Relaxed structures from a DFT study of the gas-phase oxidative addition Rh(C2H4)2(acac) + PH3 → RhH(C2H4)2(acac)(PH2); acac: acetylacetonate

They can include metastable forms and fragments. Learned potentials proposed many of the starting structures.

A free molecule (9 C, 18 H, 2 O, 1 P and 1 Rh atoms, singlet), relaxed in ωB97X-D3(BJ):
31
pbc="F F F"
Rh -0.129 -0.121 -1.22
C -1.351 1.618 -1.875
H -0.721 2.496 -1.713
H -1.725 1.464 -2.89
C -1.949 0.979 -0.802
H -1.798 1.352 0.215
H -2.784 0.292 -0.956
C 1.855 -0.698 -2.131
H 2.495 0.182 -2.02
H 1.684 -1.063 -3.147
C 1.573 -1.502 -1.047
H 1.166 -2.506 -1.191
H 1.986 -1.271 -0.061
C -1.015 -1.811 2.743
H -0.681 -2.839 2.539
H -0.721 -1.525 3.762
H -2.113 -1.805 2.663
C -0.443 -0.89 1.685
O -0.754 -1.2 0.499
C 0.358 0.195 2.105
H 0.507 0.292 3.181
C 0.987 1.172 1.301
C 1.798 2.25 1.99
H 1.387 3.235 1.718
H 2.832 2.215 1.612
H 1.806 2.148 3.083
O 0.952 1.257 0.039
H 0.295 0.598 -2.522
P -1.195 -1.615 -2.604
H -2.158 -2.106 -1.68
H -2.144 -0.793 -3.277
